Computed values

Compound & Space group & System & Method & Valence band maximum below the vacuum level [eV] \\
\hline
tetragonal MgZnO$_2$ & P4/nmm & (100) face, slab thickness = 6.0 Å & LDA & 5.1 \\